DFT results

Compound & Space group & System & Functional & Remark & Result & measured \\
\hline
zincblende Si$_{0.5}$Ge$_{0.5}$ & - & nickel-for-silicon substitution (NiSi), an ordered alloy, net spin 2 μB at charge 0 and 1 μB at charge -1 & HISS & the same atoms are lower as another defect; the spin is unsure; other motions may carry the capture; such barriers missed their lab check, and real ones can be far lower & Marcus electron-capture barrier, q = 0 0.98 eV & - \\
the gas-phase dissociative ionization e⁻ + ZrCl2Br → ZrClBr + Cl⁺ + 2 e⁻ & - & - & r2SCAN-D4//ωB97X-D3(BJ) & not checked against measurements & thermochemical onset at 0 K 18.31 eV & - \\
CoSi (cobalt monosilicide) & P2$_{1}$3, no. 198 & (201)-oriented surface, outer planes as cut: Si/Co/Co/Co at depths of 0.0/0.2/0.3/0.8 Å & RPBE//rev-vdW-DF2 & not checked against measurements & work function Φ 4.53 eV & CoSi (P213): work function = 4.87 eV (polycrystal) \\
Mo(CO)6 on β-Si3N4(0001) with 6.0 F and 6.0 NH per nm² & - & 0.67 intact molecules per nm² & rev-vdW-DF2//r2SCAN+rVV10 & not checked against measurements & E$_{ad}$ (negative values indicate attraction to the surface) -0.42 eV & - \\
V_O with 2 added F near the a-HfO$_{2}$/a-In$_{2}$O$_{3}$ interface & - & 2.0 Å into the amorphous HfO2 from interface 1 & hybrid DFT (HSE06) & one site in one model & integrated spin density in charge state 0 0.00 μB & - \\
the gas-phase ion-pair formation e⁻ + InCl(NH2)2 → InCl(NH2)⁺ + NH2⁻ + e⁻ & - & - & ωB97M-V//ωB97X-D3(BJ) & not checked against measurements & thermochemical onset at 0 K 9.75 eV & - \\
gas-phase ion-pair formation e⁻ + i-C3F7CN → (CF3)2CCN⁺ + F⁻ + e⁻ & - & parent molecule: heptafluoroisobutyronitrile & PBE0-D3(BJ)//ωB97X-D3(BJ) & not checked against measurements & thermochemical onset at 0 K 11.71 eV & - \\
Cl adatom on a bare GaN(10-10) slab & - & coverage 1.01 per nm² & r2SCAN+rVV10 & - & shortest adsorbate–surface Cl–Ga distance 2.16 Å & - \\